{"compound": "rhombohedral Al2 As5 Ga5 Sb2", "space_group": "R3m", "system": "uniaxial [0001] strain of +4.5%", "method": "r²SCAN", "energy relative to the unstrained structure [meV/atom]": 18.51, "σ_uniaxial (tensile > 0) [GPa]": 5.356}
{"compound": "BaMnOsO6", "space_group": "P312", "system": "-1.5% biaxial strain in the (0001) plane", "method": "SevenNet-0 (machine-learned potential)", "energy relative to the unstrained structure [meV/atom]": 3.538, "mean biaxial stress (tension positive) [GPa]": -2.431}
{"compound": "rhombohedral Pb7 S3 Se1 Te3", "space_group": "R3m", "system": "-3% (101̄0) biaxial strain", "method": "SevenNet-0 (machine-learned potential)", "energy relative to the unstrained structure [meV/atom]": 10.09, "mean biaxial stress (tension positive) [GPa]": -1.778}
{"compound": "CdRuNi2C", "space_group": "P4/mmm", "system": "+4.5% uniaxial strain along [100], other dimensions held", "method": "r²SCAN", "remark": "doubtful", "energy relative to the unstrained structure [meV/atom]": 22.08}
{"compound": "cubic Ga6 O12 S1 Sr4", "space_group": "I4̄3m", "system": "+1.5% (001) biaxial strain", "method": "PET-OMat-S (machine-learned potential)", "energy relative to the unstrained structure [meV/atom]": 1.485, "mean biaxial stress (tension positive) [GPa]": 0.947}
{"compound": "monoclinic Ag3 As1 Cd2 O6", "space_group": "C2/m", "system": "+3.6% [010]/[100] shear strain", "method": "r²SCAN", "energy relative to the unstrained structure [meV/atom]": 2.254, "shear stress [GPa]": 1.432}
{"compound": "Fe", "space_group": "Fm-3m", "system": "+1.5% uniaxial strain along [111]", "method": "EAM (force field)", "energy relative to the unstrained structure [meV/atom]": 0.172, "σ_uniaxial (tensile > 0) [GPa]": 0.282}
{"compound": "Ge2Si7C", "space_group": "Imm2", "system": "+4.5% shear strain between [010] and [100]", "method": "GGA-PBEsol", "energy relative to the unstrained structure [meV/atom]": 5.634, "shear stress [GPa]": 2.195}
{"compound": "rhombohedral Al4 As1 N2 P1", "space_group": "R3m", "system": "+2.4% (112̄0) biaxial strain", "method": "PET-OMat-S (machine-learned potential)", "energy relative to the unstrained structure [meV/atom]": 12.38, "mean biaxial stress (tension positive) [GPa]": 4.960}
{"compound": "cubic Co1 Cr3", "space_group": "Pm3̄n", "system": "uniaxial [001] strain of -0.8%", "method": "PET-OMat-S (machine-learned potential)", "energy relative to the unstrained structure [meV/atom]": 0.824, "σ_uniaxial (tensile > 0) [GPa]": -2.935}
{"compound": "hexagonal Ba1 Rh3 Sn2", "space_group": "P6/mmm", "system": "-1% (112̄0) biaxial strain", "method": "r²SCAN", "remark": "doubtful", "energy relative to the unstrained structure [meV/atom]": 3.151}
{"compound": "orthorhombic Al1 Ga1 In2 Zr4", "space_group": "Cmmm", "system": "-1% (001) biaxial strain", "method": "r²SCAN", "energy relative to the unstrained structure [meV/atom]": 2.943, "mean biaxial stress (tension positive) [GPa]": -2.208}